According to r²SCAN+rVV10, the band of the bend of CH bonded to two C and two Mo (mixed with the C-C stretch of CH bonded to two C and two Mo; the 3rd highest in wavenumber of 7 such; 2 modes per cell) at the reacting site before the step C5H5* + H* → CpH (earlier: CpH dissociates at a bond to H) on bare Mo(110) (1.1 nm² cell) has a contribution of the assigned motion to the band of 70 %. At the r²SCAN+rVV10 level, the band of the N-C stretch of CH3 bonded to N (mixed with the C-C stretch of CH3 bonded to C; the 3rd highest in wavenumber of 3 such; 2 modes per cell) at the reacting site after the step O-H* + Hf(NEtMe)4 → O-Hf(NEtMe)3* + HNEtMe on amorphous SiO₂ surface carrying 4.1 × 10¹⁴ OH/cm² (1.5 nm² surface cell) (remark: one small patch, and a learned potential made the glass; the product may have lower forms) shows a contribution of the assigned motion to the band of 28 %.